| Formula | Symmetry | Case | Functional | Result |
|---|---|---|---|---|
| LaNaSe2 | R-3m | - | GGA-PBEsol | lowest optical phonon frequency at Γ (imaginary shown as negative) 109.1 cm-1; orientation-averaged phonon thermal conductivity at 300 K 2.816 W m-1 K-1; lattice contribution to the thermal conductivity normal to the c axis at 300 K 3.594 W m-1 K-1; c-axis component of the lattice thermal conductivity tensor at 300 K 1.260 W m-1 K-1; κ_l,avg (300 K, no isotope scattering) 2.849 W m-1 K-1 |
| AgAuN4Te2 | P-1 | +0.75% [010] uniaxial strain | r²SCAN+D3(BJ) | lowest optical phonon frequency at Γ (imaginary shown as negative) 38.64 cm-1 |
| β1-AlCu3 | - | -0.75% [111] uniaxial strain | HSE | lowest optical phonon frequency at Γ (imaginary shown as negative) 153.1 cm-1 |
| In3Al4P4As3 | R3m | at 4 GPa | r²SCAN | lowest optical phonon frequency at Γ (imaginary shown as negative) 33.10 cm-1 |